| Compound | Space group | Case | Method | Remark | Theoretical VBM–CBM gap [eV] |
|---|---|---|---|---|---|
| SrFeBi2O6 | R3 | +1% uniaxial strain along [0001] | B1WC | doubtful: the step to a band edge, which was taken from another method's bands, may not hold here | 0.58 |
| orthorhombic Al₃Ni₃PtCo | Amm2 | +0.5% biaxial strain in the (010) plane | DFT (PBEsol) | - | 0.00 |
| monoclinic ordered Cs₀.₅Rb₀.₅O | C2/c | on the lattice of CsKO2 | sX-LDA | - | 3.38 |
| cubic Co₄FeTa | F-43m | - | HSE06 hybrid DFT | - | 0.00 |
| tetragonal OsNaCsO₄ | I-4 | - | HSE06 hybrid DFT | - | 2.40 |
| orthorhombic GaAl₄NP₄ | Imm2 | +1% uniaxial strain along [001] | HSE06@PBE | - | 1.32 |
| tetragonal HgCd₄SeTe₄ | I4mm | - | HSE06 hybrid DFT | - | 0.00 |
| NbCu3 | I4/mmm | on the lattice of NbPd3 | SOGGA | - | 0.00 |